Computed values

compound & symmetry & case & theory & result & observed \\
\hline
trigonal Ta$_{2}$V$_{2}$CN$_{3}$ & P3m1 & - & HSE06 & near-Fermi-level density of states (DOS, window half-width ≈ 0.4 eV) 0.419 states/eV per atom & - \\
tetragonal Cu$_{5}$Al$_{11}$ & P4mm & platinum on the copper site (site 2 of 5), doped with 10% platinum & PBEsol & near-Fermi-level density of states (DOS, window half-width ≈ 0.4 eV) 0.344 states/eV per atom & - \\
tetragonal Y$_{4}$SiSe$_{3}$ & I4/mmm & neutral selenium-site vacancy (site 2 of 2), periodic cell with 32 atoms & HSE06 & near-Fermi-level density of states (DOS, window half-width ≈ 0.4 eV) 0.313 states/eV per atom & - \\
Ti9VSi6 & P312 & neutral V interstitial, 32-atom cell & v2-sregTM & near-Fermi-level density of states (DOS, window half-width ≈ 0.4 eV) 0.705 states/eV per atom & - \\
YTiPd6 & Pmm2 & - & WC & near-Fermi-level density of states (DOS, window half-width ≈ 0.4 eV) 0.503 states/eV per atom & - \\
tetragonal TaWN & P4/nmm & niobium on the tantalum site, on 1 of 8 sublattice sites & LDA & near-Fermi-level density of states (DOS, window half-width ≈ 0.4 eV) 0.271 states/eV per atom & - \\
cubic NiBi$_{2}$ & Pa$\bar{3}$ & (110) facet, 9.2 Å thick film & r2SCAN & near-Fermi-level density of states (DOS, window half-width ≈ 0.4 eV) 0.555 states/eV per atom & - \\
cubic MnCo$_{2}$Sn & Fm$\bar{3}$m & - & optB86b-vdW & near-Fermi-level density of states (DOS, window half-width ≈ 0.4 eV) 0.432 states/eV per atom; spin polarisation of the electronic states near the Fermi level 48.80 %; largest on-site spin moment 3.103 μ_B & ordered moment 4 μB (L2_1, for Mn) \\